We ran r2SCAN+D3(BJ) on a 2D slab of Mg2NiBr6 (C2/m, no. 12) (1-layer-thick film) and found that its energy of cleavage is 0.2 J m-2. When AgCuGeSe3(010) (Cc, no. 9) (12.1 Å thick layer) is calculated with r²SCAN, the γ_surf is 0.3 J m-2.